Compound, Case, Theory, Remark, Harmonic wavenumber [cm-1], Harmonic wavenumber with D in place of H [cm-1]
hydroxylated m-HfO2(001) (7.6 μ-OH per nm²), "band of the bend of OH bonded to two Hf (the highest in wavenumber of 3 such; one mode per cell) at the reacting site after the step O-H* + O-MoO2Cl* → (O)2MoO2* + HCl (earlier: MoO2Cl2 binds at O-H and loses Cl as HCl), cell covering 1.1 square nanometres", r2SCAN+rVV10, such values missed their lab check in r2SCAN+rVV10; the product may have lower forms, 1238, 894